HSE06 + transition-state theory with r2SCAN prefactors run on an O vacancy in amorphous In-Ga-Zn oxide (In:Ga:Zn = 2:1:1), 171-atom sample no. 2 (remark: a learned potential made the glass; not checked against measurements; corrected for the glass's own relaxation) finished: defect diffusivity at 100 °C in charge state +2, as log10(D in cm²/s) = -16.1, defect diffusivity at 200 °C in charge state +2, as log10(D in cm²/s) = -13.1, defect diffusivity at 300 °C in charge state +2, as log10(D in cm²/s) = -11.2, defect diffusivity at 400 °C in charge state +2, as log10(D in cm²/s) = -9.9
HSE06 (relaxed in HSE06) + transition-state theory with r2SCAN prefactors run on H interstitial in amorphous In-Ga-O (In:Ga = 1:2), 180-atom supercell, sample 2 (remark: a learned potential made the glass; the activation energy is too high, to judge by measurements) finished: log D (base 10, D in cm²/s) at 100 °C with EF pinned at the CBM and trapping in the -1 charge state = -18.4, log D (base 10, D in cm²/s) at 200 °C with EF pinned at the CBM and trapping in the -1 charge state = -14.8, log D (base 10, D in cm²/s) at 300 °C with EF pinned at the CBM and trapping in the -1 charge state = -12.4, log D (base 10, D in cm²/s) at 400 °C with EF pinned at the CBM and trapping in the -1 charge state = -10.8
DD-PBE0 + transition-state theory with r2SCAN prefactors run on interstitial H in amorphous In-Ga oxide (In:Ga = 3:1), 180-atom sample no. 6 (remark: a learned potential made the glass; the activation energy is too high, to judge by measurements) finished: defect diffusivity at 100 °C in charge state +1, as log10(D in cm²/s) = -15.1, defect diffusivity at 200 °C in charge state +1, as log10(D in cm²/s) = -12.5, defect diffusivity at 300 °C in charge state +1, as log10(D in cm²/s) = -10.8, defect diffusivity at 400 °C in charge state +1, as log10(D in cm²/s) = -9.6
HSE06 (relaxed in HSE06) + transition-state theory with r2SCAN prefactors run on oxygen vacancy in amorphous In–Ga–Zn–O (In:Ga:Zn = 4:2:3), 168-atom supercell, sample 6 (remark: a learned potential made the glass; not checked against measurements; corrected for the glass's own relaxation) finished: defect diffusivity at 100 °C in charge state +2, as log10(D in cm²/s) = -17.4, defect diffusivity at 200 °C in charge state +2, as log10(D in cm²/s) = -13.8, defect diffusivity at 300 °C in charge state +2, as log10(D in cm²/s) = -11.6, defect diffusivity at 400 °C in charge state +2, as log10(D in cm²/s) = -10.1
r2SCAN + transition-state theory run on oxygen vacancy, amorphous InGaZnO4, 270 K/ps cooling, 168-atom supercell, sample 6 (remark: a learned potential made the glass; not checked against measurements) finished: defect diffusivity at 100 °C in charge state +2, as log10(D in cm²/s) = -18.9, defect diffusivity at 200 °C in charge state +2, as log10(D in cm²/s) = -14.9, defect diffusivity at 300 °C in charge state +2, as log10(D in cm²/s) = -12.4, defect diffusivity at 400 °C in charge state +2, as log10(D in cm²/s) = -10.7
HISS + transition-state theory with r2SCAN prefactors run on H interstitial in amorphous In-Ga-Zn-O (In:Ga:Zn = 1:1:4), 156-atom supercell, sample 4 (remark: a learned potential made the glass; the activation energy is too high, to judge by measurements) finished: defect diffusivity at 100 °C in charge state +1, as log10(D in cm²/s) = -18.2, defect diffusivity at 200 °C in charge state +1, as log10(D in cm²/s) = -14.5, defect diffusivity at 300 °C in charge state +1, as log10(D in cm²/s) = -12.1, defect diffusivity at 400 °C in charge state +1, as log10(D in cm²/s) = -10.4
HSE06 + transition-state theory with r2SCAN prefactors run on interstitial H in amorphous In-Ga-Zn oxide (In:Ga:Zn = 2:2:1), 168-atom sample no. 1 (remark: a learned potential made the glass; the activation energy is too high, to judge by measurements) finished: defect diffusivity at 100 °C in charge state +1, as log10(D in cm²/s) = -17.9, defect diffusivity at 200 °C in charge state +1, as log10(D in cm²/s) = -14.2, defect diffusivity at 300 °C in charge state +1, as log10(D in cm²/s) = -11.9, defect diffusivity at 400 °C in charge state +1, as log10(D in cm²/s) = -10.3
r2SCAN + transition-state theory run on an O vacancy in amorphous In-Ga-Zn oxide (In:Ga:Zn = 1:1:2), 162-atom sample no. 8 (remark: a learned potential made the glass; not checked against measurements; corrected for the glass's own relaxation) finished: defect diffusivity at 100 °C in charge state +2, as log10(D in cm²/s) = -15.0, defect diffusivity at 200 °C in charge state +2, as log10(D in cm²/s) = -12.3, defect diffusivity at 300 °C in charge state +2, as log10(D in cm²/s) = -10.5, defect diffusivity at 400 °C in charge state +2, as log10(D in cm²/s) = -9.3
r2SCAN + transition-state theory run on oxygen vacancy in amorphous gallium–zinc oxide (Ga:Zn atomic ratio 2:1), 168-atom supercell, sample 6 (remark: a learned potential made the glass; not checked against measurements) finished: defect diffusivity at 100 °C in charge state +2, as log10(D in cm²/s) = -15.9, defect diffusivity at 200 °C in charge state +2, as log10(D in cm²/s) = -12.9, defect diffusivity at 300 °C in charge state +2, as log10(D in cm²/s) = -11.0, defect diffusivity at 400 °C in charge state +2, as log10(D in cm²/s) = -9.7
HSE06 + transition-state theory with r2SCAN prefactors run on H interstitial in amorphous Ga-Zn-O (Ga:Zn = 5:1), 174-atom supercell, sample 3 (remark: a learned potential made the glass; the activation energy is too high, to judge by measurements) finished: log D (base 10, D in cm²/s) at 100 °C with EF pinned at the CBM and trapping in the -1 charge state = -19.9, log D (base 10, D in cm²/s) at 200 °C with EF pinned at the CBM and trapping in the -1 charge state = -15.8, log D (base 10, D in cm²/s) at 300 °C with EF pinned at the CBM and trapping in the -1 charge state = -13.2, log D (base 10, D in cm²/s) at 400 °C with EF pinned at the CBM and trapping in the -1 charge state = -11.4
HSE06 (relaxed in HSE06) + transition-state theory with r2SCAN prefactors run on H interstitial in amorphous In-Ga-O (In:Ga = 2:1), 180-atom supercell, sample 1 (remark: a learned potential made the glass; the activation energy is too high, to judge by measurements) finished: defect diffusivity at 100 °C in charge state +1, as log10(D in cm²/s) = -18.1, defect diffusivity at 200 °C in charge state +1, as log10(D in cm²/s) = -14.7, defect diffusivity at 300 °C in charge state +1, as log10(D in cm²/s) = -12.4, defect diffusivity at 400 °C in charge state +1, as log10(D in cm²/s) = -10.8
DD-PBE0 + transition-state theory with r2SCAN prefactors run on oxygen vacancy in amorphous In–Ga–Zn–O (In:Ga:Zn = 3:2:1), 174-atom supercell, sample 3 (remark: a learned potential made the glass; not checked against measurements; corrected for the glass's own relaxation) finished: defect diffusivity at 100 °C in charge state +2, as log10(D in cm²/s) = -17.6, defect diffusivity at 200 °C in charge state +2, as log10(D in cm²/s) = -14.4, defect diffusivity at 300 °C in charge state +2, as log10(D in cm²/s) = -12.3, defect diffusivity at 400 °C in charge state +2, as log10(D in cm²/s) = -10.8